{"formula": "SrMgSi", "sg": "#62", "xc": "N12", "volume [Å³ per atom]": 23}
{"formula": "SrZn₂In", "sg": "#216", "xc": "LDA", "density of states within about 0.2 eV of the Fermi level [states/eV per atom]": 0.333, "elastic constant C11 [GPa]": 66.60, "elastic constant C12 [GPa]": 40.54, "elastic constant C44 [GPa]": -23.70}
{"formula": "Al5P4Sb", "sg": "I-4m2", "xc": "PBEsol", "remark": "doubtful", "mean electronic relative permittivity": 9.154, "mean lattice thermal conductivity at 300 K [W/(m K)]": 26.08, "lattice thermal conductivity across the c axis at 300 K [W/(m K)]": 32.91, "mean lattice thermal conductivity at 300 K with a single isotope of each element [W/(m K)]": 26.27, "long-wavelength refractive index (mean over directions)": 3.026}
{"formula": "NbCoPdSi2", "sg": "I-4m2", "xc": "HSE06", "remark": "doubtful", "volume [Å³ per atom]": 14}